Computed values

Formula; System; Functional; Remark; Result
the reaction MoCp2Cl2* + Al(CH3)3* → MoCp2Cl* + Al(CH3)3Cl* on Mo(110); -; harmonic transition-state theory on r²SCAN+rVV10//rev-vdW-DF2; "the same calculation in rev-vdW-DF2 missed its lab check on barriers; the barrier may be far too high, as the path may not begin at the reactant's lowest pose; only an estimate, as no saddle converged"; "log10 of the forward rate coefficient in s⁻¹ per surface site at 200 °C, for unit coverages of the reactants 7.4; log10 of the forward rate coefficient in s⁻¹ per surface site at 300 °C, for unit coverages of the reactants 8.5; log10 of the forward rate coefficient in s⁻¹ per surface site at 400 °C, for unit coverages of the reactants 9.2"
loss of one H atom from adsorbed Ir(CH2CHCH2)3 to the Ir(111) surface, leaving Ir(CH2CHCH2)2(CH2CHCH)* and H*, at a CH2CHCH2 precoverage of 3.1 per nm²; in-plane cell area 1.61 nm²; harmonic transition-state theory on optB88-vdW//rev-vdW-DF2; "the same calculation in rev-vdW-DF2 missed its lab check on clean surfaces' barriers; the barrier may be far too high, as the path may not begin at the reactant's lowest pose; may be too fast, as any rise to the separated fragments isn't counted"; "log10 of the forward rate constant in s⁻¹ at 200 °C 7.3; log10 of the forward rate constant in s⁻¹ at 300 °C 8.3; log10 of the forward rate constant in s⁻¹ at 400 °C 9.0"
ZrI4* + AlI2* → AlI3* + ZrI3* over Al-terminated ZrAl3(110) in the D0_23 structure; -; harmonic transition-state theory on optB88-vdW//rev-vdW-DF2; "the same calculation in rev-vdW-DF2 missed its lab check on barriers; only an estimate, as no saddle converged; further bonds break past the saddle"; "log10 of the forward rate coefficient in s⁻¹ per surface site at 200 °C, for unit coverages of the reactants 8.0; log10 of the forward rate coefficient in s⁻¹ per surface site at 300 °C, for unit coverages of the reactants 8.8; log10 of the forward rate coefficient in s⁻¹ per surface site at 400 °C, for unit coverages of the reactants 9.4; 300 °C reverse rate constant per site at unit coverages, log10(k/s⁻¹) 11.3"
reaction Rh(CH2CHCH2)(CO)2* + O* → Rh(CO)2* + CH2CHCH2O* on Rh(111) precovered with 7.9 O per nm²; in-plane cell area 1.01 nm²; harmonic transition-state theory on RPBE//rev-vdW-DF2; "the layer rearranges into a higher form than its reference, and a lower one may exist; the barrier may be too high, as the path starts above the reactants' lowest state; the search may have missed a lower arrangement of the layer; the barrier may be too low, as DFT didn't follow the whole path; DFT didn't follow the whole path; may be too fast, as any rise to the separated fragments isn't counted"; "log10 of the forward rate coefficient in s⁻¹ per surface site at 200 °C, for unit coverages of the reactants -6.6; log10 of the forward rate coefficient in s⁻¹ per surface site at 300 °C, for unit coverages of the reactants -2.9; log10 of the forward rate coefficient in s⁻¹ per surface site at 400 °C, for unit coverages of the reactants -0.3"
reaction Ru(dmpd)2* → Ru(dmpd)* + dmpd* on Ru(10-15) precovered with 5.9 CO per nm²; 1.69 nm² cell, dmpd: 2,4-dimethylpentadienyl; harmonic transition-state theory on optB88-vdW//rev-vdW-DF2; "the same calculation in rev-vdW-DF2 missed its lab check on clean surfaces' barriers; a lower path may have been missed; DFT didn't follow the whole path; may be too fast, as any rise to the separated fragments isn't counted"; "log10 of the forward rate constant in s⁻¹ at 200 °C 12.6; log10 of the forward rate constant in s⁻¹ at 300 °C 12.7; log10 of the forward rate constant in s⁻¹ at 400 °C 12.7"
reaction Ru(dmbd)(CO)3* → Ru(CH3C(CH2)C(CH2)CH2)(CO)3* + H* on Al-terminated RuAl(100) precovered with 4.3 C2H5 per nm²; 1.61 nm² cell, dmbd: 2,3-dimethylbutadiene; harmonic transition-state theory on rev-vdW-DF2; "this method missed its lab check on clean surfaces' barriers; may be too fast, as any rise to the separated fragments isn't counted"; "log10 of the forward rate constant in s⁻¹ at 200 °C -6.5; log10 of the forward rate constant in s⁻¹ at 300 °C -3.6; log10 of the forward rate constant in s⁻¹ at 400 °C -1.5; log10(reaction probability per collision from the gas) at 300 °C, site blocking by the layer ignored -17.1"
decomposition of adsorbed CH3N(CH)CHCH to adsorbed CH3NCH and adsorbed C2H2 on Co/Si-terminated CoSi2(110); -; harmonic transition-state theory on rev-vdW-DF2; this method missed its lab check on barriers; "log10 of the forward rate constant in s⁻¹ at 200 °C 3.7; log10 of the forward rate constant in s⁻¹ at 300 °C 5.2; log10 of the forward rate constant in s⁻¹ at 400 °C 6.3; 300 °C reverse rate constant per site at unit coverages, log10(k/s⁻¹) 1.1"
dissociation of SiH2Cl2* into SiHCl2* and H* on the Si-terminated NiSi2(111) surface precovered with 15.6 Si atoms/nm²; in-plane cell area 1.15 nm²; harmonic transition-state theory on optB88-vdW//rev-vdW-DF2; the same calculation in rev-vdW-DF2 missed its lab check on clean surfaces' barriers; "log10 of the forward rate constant in s⁻¹ at 200 °C 4.7; log10 of the forward rate constant in s⁻¹ at 300 °C 6.1; log10 of the forward rate constant in s⁻¹ at 400 °C 7.0; log10 of the reactive sticking probability at 300 °C -6.5"
reaction NiI* → Ni* + I* on Ni/Si-terminated NiSi(010) (axes b < a < c); -; harmonic transition-state theory on optB88-vdW//rev-vdW-DF2; the same calculation in rev-vdW-DF2 missed its lab check on barriers; "log10 of the forward rate constant in s⁻¹ at 200 °C 9.5; log10 of the forward rate constant in s⁻¹ at 300 °C 10.0; log10 of the forward rate constant in s⁻¹ at 400 °C 10.4; 300 °C reverse rate constant per site at unit coverages, log10(k/s⁻¹) 11.4"
SiCl4* dissociation to SiCl3* + Cl* on the (112) face of Si-terminated tetragonal MoSi2 carrying 1.8 C6H6 per nm²; in-plane cell area 1.65 nm²; harmonic transition-state theory on rev-vdW-DF2; "this method missed its lab check on clean surfaces' barriers; may be too fast, as any rise to the separated fragments isn't counted"; "log10 of the forward rate constant in s⁻¹ at 200 °C 5.2; log10 of the forward rate constant in s⁻¹ at 300 °C 6.4; log10 of the forward rate constant in s⁻¹ at 400 °C 7.3; log10(reaction probability per collision from the gas) at 300 °C, site blocking by the layer ignored -4.8"
the reaction Al(hfac)I2* → Al(hfac)I* + I* on Al/Cu-terminated η2-CuAl(001) (axes b < c < a); hfac: hexafluoroacetylacetonate; harmonic transition-state theory on optB88-vdW//rev-vdW-DF2; the same calculation in rev-vdW-DF2 missed its lab check on barriers; "log10 of the forward rate constant in s⁻¹ at 200 °C 12.0; log10 of the forward rate constant in s⁻¹ at 300 °C 12.1; log10 of the forward rate constant in s⁻¹ at 400 °C 12.1; 300 °C reverse rate constant per site at unit coverages, log10(k/s⁻¹) 4.5; log10 of the reactive sticking probability at 300 °C 0.0"
the reaction CH2* → CH* + H* on Si-terminated HfSi(210) (axes b < c < a); -; harmonic transition-state theory on RPBE//rev-vdW-DF2; -; "log10 of the forward rate constant in s⁻¹ at 200 °C 3.6; log10 of the forward rate constant in s⁻¹ at 300 °C 5.3; log10 of the forward rate constant in s⁻¹ at 400 °C 6.5; 300 °C reverse rate constant per site at unit coverages, log10(k/s⁻¹) 7.2"
reaction Sc(Me-amd)Cp2* → Sc(Me-amd)(Cp)* + (Cp)* on Al/Sc-terminated Al3Sc(111) precovered with 6.9 CH3 per nm²; 2.03 nm² cell, Me-amd: N,N'-dimethylacetamidinate; harmonic transition-state theory on RPBE//rev-vdW-DF2; "only an estimate, as no saddle converged; may be too fast, as any rise to the separated fragments isn't counted; the reactant is unbound in this method, so this means little"; "log10 of the forward rate constant in s⁻¹ at 200 °C -21.3; log10 of the forward rate constant in s⁻¹ at 300 °C -15.5; log10 of the forward rate constant in s⁻¹ at 400 °C -11.5"
reaction AlH(Me-amd)* → AlH* + Me-amd* on Al-terminated Ni2Al3(10-11); Me-amd: N,N'-dimethylacetamidinate; harmonic transition-state theory on rev-vdW-DF2; this method missed its lab check on barriers; "log10 of the forward rate constant in s⁻¹ at 200 °C 6.0; log10 of the forward rate constant in s⁻¹ at 300 °C 7.4; log10 of the forward rate constant in s⁻¹ at 400 °C 8.4; 300 °C reverse rate constant per site at unit coverages, log10(k/s⁻¹) 5.4"
SiCl4* → SiCl3* + Cl* over Si-terminated NbSi2(10-12) in the presence of 3.9 CH3O per nm²; in-plane cell area 1.53 nm²; harmonic transition-state theory on RPBE//rev-vdW-DF2; "may be too fast, as any rise to the separated fragments isn't counted; the reactant is unbound in this method, so this means little"; "log10 of the forward rate constant in s⁻¹ at 200 °C -0.1; log10 of the forward rate constant in s⁻¹ at 300 °C 2.1; log10 of the forward rate constant in s⁻¹ at 400 °C 3.6"
reaction SiH3N(CH3)2* → N(CH3)2* + SiH3* on Si-terminated MnP-type RhSi(011) (axes b < a < c) precovered with 3.8 CH2CHCH2 per nm²; in-plane cell area 1.58 nm²; harmonic transition-state theory on optB88-vdW//rev-vdW-DF2; "the same calculation in rev-vdW-DF2 missed its lab check on clean surfaces' barriers; the layer rearranges into a higher form than its reference, and a lower one may exist; an adsorbed state may be short-lived; it may split as it lands; the layer has a lower arrangement that the search missed; only an estimate, as no saddle converged; may be too fast, as any rise to the separated fragments isn't counted"; "log10 of the forward rate constant in s⁻¹ at 200 °C 10.7; log10 of the forward rate constant in s⁻¹ at 300 °C 11.1; log10 of the forward rate constant in s⁻¹ at 400 °C 11.4"